Computed values

With r2SCAN on HSE06 geometries, we obtain for substitutional aluminum on the silicon site adjacent to substitutional aluminum on the silicon site in β-SiC (3C polytype, charge -1, spin 1/2, about C2v symmetry, nucleus: Si with 4 C at 1.85 to 1.89 Å, 3.57 Å from the atom with the most spin, mean of 4 alike) a site spin magnetisation (Voronoi-cell integration) of -0.002 electrons.